Computed values

Q: What does vdW-DF2 give for substitutional Co on the Au site in Au2Nb (No. 191) (1 in every 18 substituted)?
A: The near-Fermi-level density of states (DOS, window half-width ≈ 0.4 eV) is 0.433 states/eV per atom.

Q: What does PET-OMat-S (machine-learned potential) give for AuPd3Lu (No. 8)?
A: The S-wave velocity of the polycrystalline material is 1.738 km s⁻¹ and the θ_D from elastic constants is 225.2 K.

Q: What does PBEsol give for Pd4Ru4SbAs3 (No. 215)?
A: The formation energy per atom is -0.14 eV/atom.

Q: What does r2SCAN+rVV10 give for GaBSb2 (R3m)?
A: The near-Fermi-level density of states (DOS, window half-width ≈ 0.4 eV) is 0.063 states/eV per atom.